We ran RPBE//r²SCAN+rVV10 on the reaction F* + Hf(NMe2)4 → NMe2* + HfF(NMe2)3 (Hf(NMe2)4 = tetrakis(dimethylamido)hafnium) on (111)-oriented TiN terminated by a full monolayer of fluorine instead of the next plane of nitrogen (0.93 nm² cell) (remark: r2SCAN+rVV10 missed its lab check on barriers; crowded by its periodic images; the saddle may be that of another motion) and found that its activation barrier from the adsorbed state is 2.61 eV and its apparent activation energy relative to the separated reactants is 3.42 eV.
We ran ωB97M-V//r²SCAN+rVV10 on the reaction Hf(NMe2)4 → HfC8H24N4(H)* (in which the surface's O-H bond parts, with what it took from the surface in brackets; Hf(NMe2)4 = tetrakis(dimethylamido)hafnium) at a full inhibitor layer of butyltrihydroxysilane (bound by Si(nBu)(OH)3 + OH* → SiC4H11O3* + H2O; 4.2 per nm²), less one molecule per cell, on amorphous HfO2 with 6.7 OH per nm² (1.19 nm² cell) (remark: not checked against measurements; from a constrained structure, not a true saddle; one patch of a glass that a learned potential made; the reference layer relaxed to a lower form) and found that its apparent activation energy relative to the separated reactants is -0.92 eV and its activation barrier from the adsorbed state is 0.13 eV.
We ran r²SCAN+rVV10 on the reaction MoOCl4 → MoOCl3* + Cl* on H-terminated Ru(0001) with one H atom in every fcc hollow (1.01 nm² cell) (remark: this method missed its lab check on barriers; crowded by its periodic images; the adsorbed molecule is an ion; the saddle may be that of another motion) and found that its activation barrier from the adsorbed state is 0.56 eV.
When the reaction HfCp(OMe)3 → Hf(C5H5)(OMe)2* + OMe* (HfCp(OMe)3 = (cyclopentadienyl)trimethoxohafnium) at a full inhibitor layer of acetylacetone (enol) (bound by Hacac → C5H7O2* + ½ H2; 2.7 per nm²) on Cu(111) (clean surface) (1.48 nm² cell) is calculated with optB88-vdW//r²SCAN+rVV10 (remark: not checked against measurements; an unconfirmed saddle; the inhibitors move aside, over an unknown barrier), the apparent activation energy relative to the separated reactants is -0.34 eV, the activation barrier from the adsorbed state is 0.48 eV and the ΔE$_{TS}$ = E$_{TS}$(with inhibitor) − E$_{TS}$(without inhibitor), best site on each surface is 0.03 eV.
We ran r²SCAN+rVV10 on the reaction Hf(NO3)4 → HfN4O12* (with its ring open) at a full inhibitor layer of aniline (bound by aniline → C6H6N* + ½ H2; 2.7 per nm²) on W(110) (clean surface) (1.48 nm² cell) (remark: not checked against measurements; from a constrained structure, not a true saddle; the inhibitors move aside, over an unknown barrier) and found that its apparent activation energy relative to the separated reactants is -2.75 eV.
When HfCl4 adsorbed on a full inhibitor layer of (dimethylamino)dimethyl(octyl)silane (bound by SiMe2(nOct)(NMe2) + H* → SiC10H23* + C2H7N; 2.8 per nm²), less one molecule per cell, on amorphous SiO2 with 4.1 OH per nm² (1.45 nm² cell, gas at 10 Pa) is calculated with transition-state theory on optB88-vdW//r²SCAN+rVV10 (remark: not checked against measurements; one patch of a glass that a learned potential made; the reference layer relaxed to a lower form; the slab has a lower form; with estimated vibrations), the log10 of the fractional coverage of physisorbed or chemisorbed intact molecules in equilibrium with the gas at 250 °C, not counting reactions is -4.2.